Calculated properties

TiCrN₂ (P3̄m1), Mn-on-Cr substitution (site 1 of 2), 1-in-12 replacement / PBEsol+DMFT (remark: not the ground state) / maximum dynamically screened moment of a d shell in the paramagnetic state: 4.359 μ_B / maximum equal-time d-shell moment: 4.440 μ_B
Zn₃CuO₄ (Pm3̄m) / PBEsol+DMFT / maximum dynamically screened moment of a d shell in the paramagnetic state: 0.924 μ_B / maximum equal-time d-shell moment: 0.963 μ_B
Zr₂FePt₉ (P4/mmm), W-on-Zr substitution, 1-in-4 replacement / PBEsol+DMFT (remark: not the ground state) / maximum dynamically screened moment of a d shell in the paramagnetic state: 3.055 μ_B / maximum equal-time d-shell moment: 3.156 μ_B
CrSbS₃ (Pnma), P-on-S substitution (next to 2 Cr and 1 Sb), 1-in-24 replacement / PBEsol+DMFT / maximum dynamically screened moment of a d shell in the paramagnetic state: 3.103 μ_B / maximum equal-time d-shell moment: 3.316 μ_B
Ru2Co3 (P3m1), Pd substituting for Co (site 4 of 6), 16.7% Pd / PBEsol+DMFT / maximum dynamically screened moment of a d shell in the paramagnetic state: 1.085 μ_B / maximum equal-time d-shell moment: 1.717 μ_B
Ti₄CoPd (P4/mmm) / PBEsol+DMFT / maximum dynamically screened moment of a d shell in the paramagnetic state: 0.373 μ_B / maximum equal-time d-shell moment: 1.671 μ_B / mass enhancement factor: 1.362
FeSO4 (Pnma), Ga substituting for Fe, 1 in 8 / PBEsol+DMFT / maximum dynamically screened moment of a d shell in the paramagnetic state: 3.884 μ_B / maximum equal-time d-shell moment: 3.901 μ_B
C40 CrSi2 (P6222), Li substituting for Si, 1 in 18 / PBEsol+DMFT / maximum dynamically screened moment of a d shell in the paramagnetic state: 0.341 μ_B / maximum equal-time d-shell moment: 1.877 μ_B